crystal & system & method & remark & IR intensity per cell with the field normal to the surface [km/mol] \\
\hline
α-cristobalite SiO2(101) with 4.9 single silanols per nm² & band of the O-H stretch of weakly hydrogen-bonded OH bonded to Si (the lower in wavenumber of 2 such; one mode per cell) at the reacting site before the step Ga-O-H* + HfCl4 → Ga-O-HfCl3* + HCl (earlier: GaMe3 binds at O-H and loses Me as CH4, then H2O replaces the grafted group's Me with OH, releasing CH4 (twice)), 1.6 nm² cell & r2SCAN+rVV10 & not checked against measurements & 17 \\